Simulation summary

PBEsol predicts that PtCo4Mn (P2/m, no. 10) has a volume of 11.7 Å³ per atom. SCAN+rVV10 predicts that BaPb2Te3 (P-3m1) has a mean electron mass of 0.19 electron masses. PBEsol predicts that Al5Co4Ru (Cmmm, no. 65) (-2.4% equibiaxial strain in (001)) has a calculated band gap of 0.00 eV. PBEsol predicts that Li2AgAuAs4 (P1) (on the lattice of Li2AgAuP4) has a calculated band gap of 0.15 eV. vdW-DF2 gives TiSiC2 (P-4m2, no. 115) a volume of 12.4 Å³ per atom. r²SCAN predicts that Al6Ga2Mn (P-62m, no. 189) has a volume of 15.4 Å³ per atom. PBEsol predicts that Pt4Mg2B (Cmmm, no. 65) (at 9 GPa) has a volume of 14.1 Å³ per atom. PBEsol predicts that calcium hafnium oxide (R-3, no. 148) has an elastic constant C33 of 180.1 GPa, an elastic constant C44 of 58.34 GPa, a Poisson's ratio (Hill average) of 0.305, a longitudinal speed of sound in a polycrystal of 5.813 km/s, a transverse speed of sound in a polycrystal of 3.081 km/s and an elastic Debye temperature of 433.0 K.